Compound	Space group	Method	C44 [GPa]	Voigt-Reuss-Hill Poisson ratio ν_VRH	Longitudinal sound velocity v_l (polycrystalline) [km/s]	Polycrystalline shear wave velocity [km/s]	Debye temperature (elastic) [K]
Ca2BN2Cl	R-3m	PET-OMAD-S (machine-learned potential)	8.47	0.356	5.822	2.755	357.8
NbTl2NaSe4	I-42m	PET-MAD-S 1.6 (machine-learned potential)	2.94	0.363	2.198	1.018	110.3
Mg3CdO4	P-43m	vdW-DF3-opt1	61.44	0.355	6.425	3.049	435.3
Cu2MgAu	P4/mmm	PET-OMAD-S (machine-learned potential)	65.60	0.321	4.227	2.171	299.7